crystal	symmetry	method	average Bader charge of Ba [e]	average Bader charge of La [e]	average Bader charge of Se [e]
Ba5LaSe6	C2/m, no. 12	r2SCAN+rVV10	1.38	1.80	-1.45